Calculated properties

Calculations on Ba15WP48 (P1) with r2SCAN+rVV10 yield a density of 3.91 g cm⁻³, a formation energy with respect to competing phases of 85 meV atom⁻¹ and a cohesive energy of 4.05 eV per atom.
Calculations on Ca48HfGe7O64 (Fm-3m) with r²SCAN yield a magnetization M of 0.00 μB per atom.
With HSE06, we obtain for CdAsP (Pna21) a volume of 25.4 Å3/atom.
With r²SCAN, we obtain for Mo12NiSi3 (Pmmm) a shear modulus μ of 139 GPa and a modulus of elasticity of 354 GPa.